At the HSE06 level, cubic MgHg3Te4 (P-43m, No. 215) shows an enthalpy of mixing ΔH_mix from the F-43m end members HgTe and MgTe of 7.179 meV per atom.

At the PBEsol+D3 level, cubic Mg3HgTe4 (P-43m, No. 215) (remark: doubtful: it includes the strain energy of another functional's geometry) shows an enthalpy of mixing ΔH_mix from the F-43m end members HgTe and MgTe of 9.491 meV per atom.

At the HISS level, tetragonal MgHgTe2 (P-4m2, No. 115) shows an enthalpy of mixing ΔH_mix from the F-43m end members HgTe and MgTe of 8.079 meV per atom.